With r2SCAN meta-GGA, we obtain for Zn11Sn in I41/amd, no. 141 an imaginary part of the dielectric constant due to interband transitions at 3 eV of 10 and an imaginary part of the dielectric constant due to interband transitions at 5 eV of 1.8. Calculations on TaNiIrAl in F-43m with r2SCAN meta-GGA yield an imaginary part of the dielectric constant due to interband transitions at 3 eV of 13 and an imaginary part of the dielectric constant due to interband transitions at 5 eV of 12. Calculations on Zn4GaAl4 in I4/mmm, no. 139 with r2SCAN meta-GGA yield an imaginary part of the dielectric constant due to interband transitions at 3 eV of 8.6 and an imaginary part of the dielectric constant due to interband transitions at 5 eV of 1.3. With r2SCAN meta-GGA, we obtain for La2ScAu3Al4 in P-4m2, no. 115 an imaginary part of the dielectric constant due to interband transitions at 3 eV of 10 and an imaginary part of the dielectric constant due to interband transitions at 5 eV of 7.8. Calculations on YRh7 in Fm-3m with r2SCAN meta-GGA yield an imaginary part of the dielectric constant due to interband transitions at 0.5 eV of 225, an imaginary part of the dielectric constant due to interband transitions at 0.75 eV of 104, an imaginary part of the dielectric constant due to interband transitions at 1 eV of 72, an imaginary part of the dielectric constant due to interband transitions at 1.25 eV of 47, an imaginary part of the dielectric constant due to interband transitions at 1.5 eV of 35 and an imaginary part of the dielectric constant due to interband transitions at 2 eV of 22. Calculations on Sc3Ni8Cu in R3m, no. 160 with r2SCAN meta-GGA yield an imaginary part of the dielectric constant due to interband transitions at 0.5 eV of 100, an imaginary part of the dielectric constant due to interband transitions at 0.75 eV of 73, an imaginary part of the dielectric constant due to interband transitions at 1 eV of 41, an imaginary part of the dielectric constant due to interband transitions at 1.25 eV of 39, an imaginary part of the dielectric constant due to interband transitions at 1.5 eV of 36 and an imaginary part of the dielectric constant due to interband transitions at 2 eV of 20. With r2SCAN meta-GGA, we obtain for CaYSi4 in I-4m2 an imaginary part of the dielectric constant due to interband transitions at 3 eV of 13 and an imaginary part of the dielectric constant due to interband transitions at 5 eV of 7.9. Calculations on Hf2NbPd in P4/mmm, no. 123 with r2SCAN meta-GGA yield an imaginary part of the dielectric constant due to interband transitions at 3 eV of 11 and an imaginary part of the dielectric constant due to interband transitions at 5 eV of 12. With r2SCAN meta-GGA, we obtain for Mg4IrAg3 in P4/mmm, no. 123 an imaginary part of the dielectric constant due to interband transitions at 0.5 eV of 85, an imaginary part of the dielectric constant due to interband transitions at 0.75 eV of 55, an imaginary part of the dielectric constant due to interband transitions at 1 eV of 38, an imaginary part of the dielectric constant due to interband transitions at 1.25 eV of 25, an imaginary part of the dielectric constant due to interband transitions at 1.5 eV of 19 and an imaginary part of the dielectric constant due to interband transitions at 2 eV of 14. Calculations on Hf4BCS2 in P2/m with r2SCAN meta-GGA yield an imaginary part of the dielectric constant due to interband transitions at 3 eV of 13 and an imaginary part of the dielectric constant due to interband transitions at 5 eV of 8.8. With r2SCAN meta-GGA, we obtain for Zr3Co3Ga in Cmcm, no. 63 an imaginary part of the dielectric constant due to interband transitions at 0.5 eV of 69, an imaginary part of the dielectric constant due to interband transitions at 0.75 eV of 59, an imaginary part of the dielectric constant due to interband transitions at 1 eV of 46, an imaginary part of the dielectric constant due to interband transitions at 1.25 eV of 34, an imaginary part of the dielectric constant due to interband transitions at 1.5 eV of 31 and an imaginary part of the dielectric constant due to interband transitions at 2 eV of 26. Calculations on La5Rh2Pd2 in Cmce with r2SCAN meta-GGA yield an imaginary part of the dielectric constant due to interband transitions at 3 eV of 13 and an imaginary part of the dielectric constant due to interband transitions at 5 eV of 7.2. With r2SCAN+rVV10, we obtain for Li4Ba3Bi4 in Immm an imaginary part of the dielectric constant due to interband transitions at 3 eV of 16 and an imaginary part of the dielectric constant due to interband transitions at 5 eV of 6.5. Calculations on La2NiGa7 in P-4m2 with r2SCAN meta-GGA yield an imaginary part of the dielectric constant due to interband transitions at 3 eV of 17 and an imaginary part of the dielectric constant due to interband transitions at 5 eV of 8.4. Calculations on HfAg4Zn5 in P4/mmm, no. 123 with r2SCAN meta-GGA yield an imaginary part of the dielectric constant due to interband transitions at 0.5 eV of 93, an imaginary part of the dielectric constant due to interband transitions at 0.75 eV of 70, an imaginary part of the dielectric constant due to interband transitions at 1 eV of 52, an imaginary part of the dielectric constant due to interband transitions at 1.25 eV of 25, an imaginary part of the dielectric constant due to interband transitions at 1.5 eV of 15 and an imaginary part of the dielectric constant due to interband transitions at 2 eV of 6.7. Calculations on LaPt3Au9 in C2/m, no. 12 with r2SCAN meta-GGA yield an imaginary part of the dielectric constant due to interband transitions at 3 eV of 13 and an imaginary part of the dielectric constant due to interband transitions at 5 eV of 6.2. Calculations on Ti2AuSn in P4/mmm, no. 123 with r2SCAN meta-GGA yield an imaginary part of the dielectric constant due to interband transitions at 3 eV of 13 and an imaginary part of the dielectric constant due to interband transitions at 5 eV of 16. With r2SCAN meta-GGA, we obtain for Ba2Pd5As4 in Fmmm, no. 69 an imaginary part of the dielectric constant due to interband transitions at 3 eV of 7.8 and an imaginary part of the dielectric constant due to interband transitions at 5 eV of 7.0. Calculations on γ-Cu3Sn in Fm-3m, no. 225 with r2SCAN meta-GGA yield an imaginary part of the dielectric constant due to interband transitions at 3 eV of 14 and an imaginary part of the dielectric constant due to interband transitions at 5 eV of 7.1. With r2SCAN meta-GGA, we obtain for Ag2Zn3Al2 in C2/m, no. 12 an imaginary part of the dielectric constant due to interband transitions at 0.5 eV of 121, an imaginary part of the dielectric constant due to interband transitions at 0.75 eV of 77, an imaginary part of the dielectric constant due to interband transitions at 1 eV of 50, an imaginary part of the dielectric constant due to interband transitions at 1.25 eV of 38, an imaginary part of the dielectric constant due to interband transitions at 1.5 eV of 28 and an imaginary part of the dielectric constant due to interband transitions at 2 eV of 19. Calculations on LaNiZnN in P4/nmm, no. 129 with r2SCAN meta-GGA yield an imaginary part of the dielectric constant due to interband transitions at 0.5 eV of 19, an imaginary part of the dielectric constant due to interband transitions at 0.75 eV of 12, an imaginary part of the dielectric constant due to interband transitions at 1 eV of 15, an imaginary part of the dielectric constant due to interband transitions at 1.25 eV of 18, an imaginary part of the dielectric constant due to interband transitions at 1.5 eV of 19 and an imaginary part of the dielectric constant due to interband transitions at 2 eV of 17. Calculations on dihafnium silicide in Pnma, no. 62 with r2SCAN meta-GGA yield an imaginary part of the dielectric constant due to interband transitions at 3 eV of 17 and an imaginary part of the dielectric constant due to interband transitions at 5 eV of 10. Calculations on IrPd3In4 in P4/mmm, no. 123 with r2SCAN meta-GGA yield an imaginary part of the dielectric constant due to interband transitions at 0.5 eV of 44, an imaginary part of the dielectric constant due to interband transitions at 0.75 eV of 29, an imaginary part of the dielectric constant due to interband transitions at 1 eV of 17, an imaginary part of the dielectric constant due to interband transitions at 1.25 eV of 11, an imaginary part of the dielectric constant due to interband transitions at 1.5 eV of 7.5 and an imaginary part of the dielectric constant due to interband transitions at 2 eV of 9.4. Calculations on AgSnGeS4 in Imma, no. 74 with r2SCAN meta-GGA yield an imaginary part of the dielectric constant due to interband transitions at 3 eV of 4.3 and an imaginary part of the dielectric constant due to interband transitions at 5 eV of 11.